Simulation summary

Q: What does DFT (r2SCAN) give for YPd3Al9 (R32)?
A: The shortest Pd–Al bond length is 2.41 angstrom and the shortest Y–Al bond length is 3.09 angstrom.